DFT results

antimony tritelluride (Sb$_{2}$Te$_{3}$) in #62
functional: r2SCAN+D4
calculated smallest direct gap: 0.74 eV

(221)-oriented intermetallic Pt$_{2}$CuIn surface in #123
functional: r²SCAN
vacuum work function: 4.54 eV

Cu2Ti3O7 in P-1
functional: r2SCANh
magnetic moment: 0.00 μB/atom

strontium manganese iron oxide Sr$_{6}$Mn$_{2}$Fe$_{2}$O$_{13}$ in #123
functional: r2SCAN+U
cell volume per atom: 12.9 Å³ per atom

MgAl$_{2}$Se$_{2}$S$_{2}$ in #166
functional: HSE06+D3
cell volume per atom: 21.5 Å³ per atom

NbSCl in #58
functional: HSE06+D3
calculated bandgap: 1.17 eV

VO(NO3)3 in P21/c
functional: G0W0 from r2SCAN
calculated smallest vertical QP gap minus fundamental QP gap (G₀W₀ without e–h interaction): 0.03 eV

Ca8In2O11 in P-1
functional: r²SCAN
E$_{f}$: -2.86 eV per atom